Calculated properties

BiGa4Sb3 (P-43m, No. 215) (wavelength: 270, thickness: 10) was studied in r2SCAN+rVV10, where its reflectance at 270 nm equals 56 %, its plasmonic quality −ε1/ε2 at 270 nm equals 0.49, its lightness L* equals 71, its redness a* equals 2, its yellowness b* equals 3 and its chroma C* equals 3.